Calculated properties

[optB88-vdW//rev-vdW-DF2] the reaction CH2OH* → CH2* + OH* on Mo(111) (remark: not checked against measurements): ΔE_rxn (species adsorbed separately) = -1.31 eV
[optB88-vdW//rev-vdW-DF2] the reaction NH3* → NH2* + H* on Ru(0001) precovered with 7.9 O per nm², 1.02 nm² cell (remark: not checked against measurements): ΔE_rxn (species adsorbed separately) = 0.87 eV